Ge₂SiN₄ in I-42d, -3.6% (001) biaxial strain
functional: HSE06@PBE
computed band gap E_g: 4.4 eV

Hg₄SeTe₂S in Aem2
functional: PBE+D3
computed band gap E_g: 0.0 eV

Mg₂Zn₄SSe₅ in P3m1
functional: HSE06@PBE
computed band gap E_g: 2.5 eV

TaVSe₅ in Pm, at a pressure of 3 GPa
functional: revTPSS
computed band gap E_g: 0.0 eV